Simulation summary

HSE06 (relaxed in HSE06) + transition-state theory with r2SCAN prefactors run on O vacancy binding two H atoms in amorphous In-Ga-Zn-O (In:Ga:Zn = 4:1:1), site average (remark: a learned potential made the glass; not checked against measurements; in r2SCAN it would probably ionise first at some sites) finished: log10 of the lowest-barrier hop's rate per second (charge 0, H moves among the metals, at 100 °C) = 0.8, log10 of the lowest-barrier hop's rate per second (charge 0, H moves among the metals, at 250 °C) = 4.3, log10 of the lowest-barrier hop's rate per second (charge 0, H moves among the metals, at 400 °C) = 6.2
HISS + transition-state theory with r2SCAN prefactors run on an O vacancy holding one H in amorphous InGaZnO4 of low density (4.75 g/cm³), mean over sites (remark: a learned potential made the glass; not checked against measurements) finished: log10 of the lowest-barrier hop's rate per second (charge +1, from H on metal to a hydroxyl, at 100 °C) = -5.0, log10 of the lowest-barrier hop's rate per second (charge +1, from H on metal to a hydroxyl, at 250 °C) = 0.2, log10 of the lowest-barrier hop's rate per second (charge +1, from H on metal to a hydroxyl, at 400 °C) = 3.2
r2SCAN + transition-state theory run on O vacancy binding two H atoms in amorphous In-Ga-Zn-O (In:Ga:Zn = 3:1:1), site average (remark: a learned potential made the glass; not checked against measurements) finished: log10 of the lowest-barrier hop's rate per second (charge 0, H moves among the metals, at 100 °C) = 5.9, log10 of the lowest-barrier hop's rate per second (charge 0, H moves among the metals, at 250 °C) = 7.9, log10 of the lowest-barrier hop's rate per second (charge 0, H moves among the metals, at 400 °C) = 9.1
r2SCAN + transition-state theory run on interstitial molecular H2 in amorphous In-Ga-Zn-O with In:Ga:Zn of 1:2:1, mean over sites beside voids (remark: a learned potential made the glass; not checked against measurements) finished: log10 of the lowest-barrier hop's rate per second (charge 0, H2 moves to another place, at 100 °C) = -1.0, log10 of the lowest-barrier hop's rate per second (charge 0, H2 moves to another place, at 250 °C) = 2.8, log10 of the lowest-barrier hop's rate per second (charge 0, H2 moves to another place, at 400 °C) = 4.9
DD-PBE0 + transition-state theory with r2SCAN prefactors run on an interstitial H2 molecule in amorphous In-Ga-Zn oxide (In:Ga:Zn = 4:2:3), mean over sites beside voids (remark: a learned potential made the glass; not checked against measurements) finished: log10 of the lowest-barrier hop's rate per second (charge 0, H2 moves to another place, at 100 °C) = -7.7, log10 of the lowest-barrier hop's rate per second (charge 0, H2 moves to another place, at 250 °C) = -1.9, log10 of the lowest-barrier hop's rate per second (charge 0, H2 moves to another place, at 400 °C) = 1.3
HSE06 (relaxed in HSE06) + transition-state theory with r2SCAN prefactors run on O vacancy binding two H atoms in amorphous In-Ga-Zn-O (In:Ga:Zn = 5:1:3), site average (remark: a learned potential made the glass; not checked against measurements; a larger cell would probably lower r2SCAN's barrier at most sites) finished: log10 of the lowest-barrier hop's rate per second (charge 0, from two H on metals to one H on metal and a hydroxyl, at 100 °C) = -4.4, log10 of the lowest-barrier hop's rate per second (charge 0, from two H on metals to one H on metal and a hydroxyl, at 250 °C) = 0.6, log10 of the lowest-barrier hop's rate per second (charge 0, from two H on metals to one H on metal and a hydroxyl, at 400 °C) = 3.4
DD-PBE0 + transition-state theory with r2SCAN prefactors run on V_O filled by two H in amorphous In-Zn-O, In:Zn = 1:3, site average (remark: a learned potential made the glass; not checked against measurements) finished: log10 of the lowest-barrier hop's rate per second (charge 0, H moves among the metals, at 100 °C) = 4.3, log10 of the lowest-barrier hop's rate per second (charge 0, H moves among the metals, at 250 °C) = 6.9, log10 of the lowest-barrier hop's rate per second (charge 0, H moves among the metals, at 400 °C) = 8.3
HISS + transition-state theory with r2SCAN prefactors run on H interstitial in amorphous In-Ga-O (In:Ga = 1:5), site average (remark: a learned potential made the glass; not checked against measurements; in r2SCAN it would probably ionise first at some sites) finished: log10 of the lowest-barrier hop's rate per second (charge -1, H moves among the metals, at 100 °C) = 1.6, log10 of the lowest-barrier hop's rate per second (charge -1, H moves among the metals, at 250 °C) = 4.9, log10 of the lowest-barrier hop's rate per second (charge -1, H moves among the metals, at 400 °C) = 6.7
r2SCAN + transition-state theory run on H interstitial in amorphous In-Zn-O (In:Zn = 1:1), site average (remark: a learned potential made the glass; not checked against measurements) finished: log10 of the lowest-barrier hop's rate per second (charge +1, the proton moves to another O, at 100 °C) = 4.7, log10 of the lowest-barrier hop's rate per second (charge +1, the proton moves to another O, at 250 °C) = 7.1, log10 of the lowest-barrier hop's rate per second (charge +1, the proton moves to another O, at 400 °C) = 8.2
HSE06 + transition-state theory with r2SCAN prefactors run on molecule of H2 occupying an interstice in an amorphous oxide of In and Ga in the atomic ratio 1:2, mean over sites beside voids (remark: a learned potential made the glass; not checked against measurements) finished: log10 of the lowest-barrier hop's rate per second (charge 0, from H2 to one H on metal and a hydroxyl, at 100 °C) = 3.5, log10 of the lowest-barrier hop's rate per second (charge 0, from H2 to one H on metal and a hydroxyl, at 250 °C) = 6.0, log10 of the lowest-barrier hop's rate per second (charge 0, from H2 to one H on metal and a hydroxyl, at 400 °C) = 7.4
HISS + transition-state theory with r2SCAN prefactors run on V_O filled by two H in amorphous In-Zn-O, In:Zn = 5:1, site average (remark: a learned potential made the glass; not checked against measurements; a larger cell would probably lower r2SCAN's barrier at some sites) finished: log10 of the lowest-barrier hop's rate per second (charge 0, from two H on metals to one H on metal and a hydroxyl, at 100 °C) = -2.9, log10 of the lowest-barrier hop's rate per second (charge 0, from two H on metals to one H on metal and a hydroxyl, at 250 °C) = 1.7, log10 of the lowest-barrier hop's rate per second (charge 0, from two H on metals to one H on metal and a hydroxyl, at 400 °C) = 4.3
DD-PBE0 + transition-state theory with r2SCAN prefactors run on O vacancy holding one H in amorphous In-Ga oxide (In:Ga = 2:1), site average (remark: a learned potential made the glass; not checked against measurements; in r2SCAN it would probably ionise first at some sites) finished: log10 of the lowest-barrier hop's rate per second (charge +1, H moves among the metals, at 100 °C) = -10.1, log10 of the lowest-barrier hop's rate per second (charge +1, H moves among the metals, at 250 °C) = -3.3, log10 of the lowest-barrier hop's rate per second (charge +1, H moves among the metals, at 400 °C) = 0.4
HSE06 (relaxed in HSE06) + transition-state theory with r2SCAN prefactors run on O vacancy binding two H atoms in amorphous In-Ga-Zn-O (In:Ga:Zn = 1:1:2), site average (remark: a learned potential made the glass; not checked against measurements; in r2SCAN it would probably ionise first at some sites) finished: log10 of the lowest-barrier hop's rate per second (charge 0, from two H on metals to H2, at 100 °C) = -2.6, log10 of the lowest-barrier hop's rate per second (charge 0, from two H on metals to H2, at 250 °C) = 2.0, log10 of the lowest-barrier hop's rate per second (charge 0, from two H on metals to H2, at 400 °C) = 4.5
r2SCAN + transition-state theory run on V_O filled by two H in amorphous Ga-Zn-O, Ga:Zn = 1:1, site average (remark: a learned potential made the glass; not checked against measurements) finished: log10 of the lowest-barrier hop's rate per second (charge 0, from two H on metals to H2, at 100 °C) = -4.0, log10 of the lowest-barrier hop's rate per second (charge 0, from two H on metals to H2, at 250 °C) = 1.1, log10 of the lowest-barrier hop's rate per second (charge 0, from two H on metals to H2, at 400 °C) = 3.9
HSE06 (relaxed in HSE06) + transition-state theory with r2SCAN prefactors run on interstitial H in amorphous In-Ga oxide (In:Ga = 3:1), mean over sites (remark: a learned potential made the glass; not checked against measurements; in r2SCAN it would probably ionise first at some sites) finished: log10 of the lowest-barrier hop's rate per second (charge -1, H moves among the metals, at 100 °C) = 3.1, log10 of the lowest-barrier hop's rate per second (charge -1, H moves among the metals, at 250 °C) = 5.9, log10 of the lowest-barrier hop's rate per second (charge -1, H moves among the metals, at 400 °C) = 7.4
DD-PBE0 + transition-state theory with r2SCAN prefactors run on V_O in a-In-Zn-O (In:Zn = 1:5), site average (remark: a learned potential made the glass; not checked against measurements) finished: log10 of the lowest-barrier hop's rate per second (charge +2, the vacancy moves, at 100 °C) = 4.2, log10 of the lowest-barrier hop's rate per second (charge +2, the vacancy moves, at 250 °C) = 6.7, log10 of the lowest-barrier hop's rate per second (charge +2, the vacancy moves, at 400 °C) = 8.1
HSE06 (relaxed in HSE06) + transition-state theory with r2SCAN prefactors run on O vacancy binding two H atoms in amorphous In-Ga-Zn-O (In:Ga:Zn = 1:4:1), site average (remark: a learned potential made the glass; not checked against measurements) finished: log10 of the lowest-barrier hop's rate per second (charge 0, from two H on metals to one H on metal and a hydroxyl, at 100 °C) = -0.5, log10 of the lowest-barrier hop's rate per second (charge 0, from two H on metals to one H on metal and a hydroxyl, at 250 °C) = 3.4, log10 of the lowest-barrier hop's rate per second (charge 0, from two H on metals to one H on metal and a hydroxyl, at 400 °C) = 5.6
HSE06 + transition-state theory with r2SCAN prefactors run on an interstitial H2 molecule in amorphous In-Ga-Zn oxide (In:Ga:Zn = 10:1:1), mean over sites beside voids (remark: a learned potential made the glass; not checked against measurements) finished: log10 of the lowest-barrier hop's rate per second (charge 0, from H2 to one H on metal and a hydroxyl, at 100 °C) = 7.1, log10 of the lowest-barrier hop's rate per second (charge 0, from H2 to one H on metal and a hydroxyl, at 250 °C) = 8.5, log10 of the lowest-barrier hop's rate per second (charge 0, from H2 to one H on metal and a hydroxyl, at 400 °C) = 9.3
DD-PBE0 + transition-state theory with r2SCAN prefactors run on interstitial H in amorphous Ga-Zn oxide (Ga:Zn = 5:1), mean over sites (remark: a learned potential made the glass; not checked against measurements) finished: log10 of the lowest-barrier hop's rate per second (charge -1, H moves among the metals, at 100 °C) = 2.2, log10 of the lowest-barrier hop's rate per second (charge -1, H moves among the metals, at 250 °C) = 5.3, log10 of the lowest-barrier hop's rate per second (charge -1, H moves among the metals, at 400 °C) = 7.1
HISS + transition-state theory with r2SCAN prefactors run on V_O filled by two H in amorphous In-Ga-O, In:Ga = 1:1, site average (remark: a learned potential made the glass; not checked against measurements) finished: log10 of the lowest-barrier hop's rate per second (charge 0, from two H on metals to one H on metal and a hydroxyl, at 100 °C) = -5.6, log10 of the lowest-barrier hop's rate per second (charge 0, from two H on metals to one H on metal and a hydroxyl, at 250 °C) = -0.2, log10 of the lowest-barrier hop's rate per second (charge 0, from two H on metals to one H on metal and a hydroxyl, at 400 °C) = 2.8
r2SCAN + transition-state theory run on V_O filled by two H in amorphous In-Zn-O, In:Zn = 1:2, site average (remark: a learned potential made the glass; not checked against measurements) finished: log10 of the lowest-barrier hop's rate per second (charge 0, H moves among the metals, at 100 °C) = 6.2, log10 of the lowest-barrier hop's rate per second (charge 0, H moves among the metals, at 250 °C) = 8.3, log10 of the lowest-barrier hop's rate per second (charge 0, H moves among the metals, at 400 °C) = 9.4
HSE06 (relaxed in HSE06) + transition-state theory with r2SCAN prefactors run on interstitial molecular H2 in amorphous In-Ga-Zn-O with In:Ga:Zn of 2:1:2, mean over sites beside voids (remark: a learned potential made the glass; not checked against measurements) finished: log10 of the lowest-barrier hop's rate per second (charge 0, H2 moves to another place, at 100 °C) = 2.5, log10 of the lowest-barrier hop's rate per second (charge 0, H2 moves to another place, at 250 °C) = 5.4, log10 of the lowest-barrier hop's rate per second (charge 0, H2 moves to another place, at 400 °C) = 7.0
HSE06 (relaxed in HSE06) + transition-state theory with r2SCAN prefactors run on oxygen vacancy (V_O) in amorphous indium gallium zinc oxide with In:Ga:Zn = 1:3:2, site average (remark: a learned potential made the glass; not checked against measurements) finished: log10 of the lowest-barrier hop's rate per second (charge +2, the vacancy moves, at 100 °C) = 4.4, log10 of the lowest-barrier hop's rate per second (charge +2, the vacancy moves, at 250 °C) = 6.9, log10 of the lowest-barrier hop's rate per second (charge +2, the vacancy moves, at 400 °C) = 8.2
r2SCAN + transition-state theory run on an O vacancy holding one H in amorphous Ga-Zn oxide (Ga:Zn = 2:1), mean over sites (remark: a learned potential made the glass; not checked against measurements) finished: log10 of the lowest-barrier hop's rate per second (charge +1, H moves among the metals, at 100 °C) = -10.9, log10 of the lowest-barrier hop's rate per second (charge +1, H moves among the metals, at 250 °C) = -4.0, log10 of the lowest-barrier hop's rate per second (charge +1, H moves among the metals, at 400 °C) = -0.1